At the r2SCAN on HSE06 geometries level, the F_O-Sc_Hf associate in baddeleyite-type HfO2 (charge -1, spin 1/2, on the O site with 3 Hf at a mean 2.08 Å, about C1 symmetry, nucleus: Hf with 7 O at 2.07 to 2.24 Å, 3.22 Å from the atom with the most spin) shows an atomic spin population (Voronoi partitioning) of 0.151 electrons.